Simulation summary

dielectric-dependent range-separated hybrid r²SCAN predicts that O on S's site beside O on S's site in the same plane in free-standing monolayer 2H-MoS2 (remark: depends on the cell's size; such values missed their lab check) has a transition level above valence band (+1/0) of 0.11 eV, a transition level below conduction band (+1/0) of 2.64 eV and a transition level relative to the vacuum level (+1/0) of -6.55 eV.
r2SCAN predicts that an O atom (of a hydroxyl; neighbours Zn at 1.98 Å (which has 4 O), Ga at 2.08 Å (5 O), In at 2.21 Å (5 O); H at 1.016 Å; 1.02 Å from the defect) at interstitial H (charge -1; as a hydroxyl; nearest metals Zn at 2.2 Å, Ga at 2.5 Å, Ga at 2.7 Å, In at 2.8 Å and Ga at 3.0 Å) in amorphous 1:3:2 indium-gallium-zinc oxide (remark: such values missed their lab check; a learned potential made the glass; it may ionize in a larger cell; metals trap two of the electrons, and in HSE06 such forms are almost never as stable as charge +1; includes a lasting rearrangement of the glass) has a quadrupole coupling C_Q of ¹⁷O of -2.14 MHz and a field-gradient asymmetry η of 0.82.
r2SCAN predicts that Zn solute at the Σ9 (221)[1-10] STGB in bcc Mo (sitting substitutionally on Mo positions, solute excess counted as 3.36 solute atoms per nm²) has a shortest Zn-Mo distance of 2.44 Å, a Bader charge of the Zn solute of -0.44 e and an expansion normal to the boundary, relative to the clean one of -0.10 Å.
r²SCAN+rVV10//rev-vdW-DF2 gives the reaction IrH(PF3)4(g) + 2 SiH2I2(g) → IrSi(s) + SiI4(g) + 4 PF3(g) + 5/2 H2(g) (remark: this method missed its lab check, putting depositions too far uphill) an electronic reaction energy of 1.48 eV, a reaction free energy with each gas at 1 bar (200 °C) of -1.78 eV, a reaction free energy with each gas at 1 bar (300 °C) of -2.39 eV and a reaction free energy with each gas at 1 bar (400 °C) of -2.98 eV.